[PBE] wurtzite AlN (P63mc), (10-10) surface, 8.1 Å film: surface energy σ = 2.1 J/m²
[PBE] zinc-blende HgSe(110) surface (F-43m), 19.9 Å thick film: surface energy σ = 0.1 J/m²
[PBE] beta-Ga2O3(100) surface, 11.9 Å thick film (remark: doubtful: it includes the strain energy of another functional's geometry): surface energy σ = 0.4 J/m²
[PBEsol] ScZn3(0001) surface (P6_3/mmc), 8.6 Å thick film: surface energy σ = 1.3 J/m²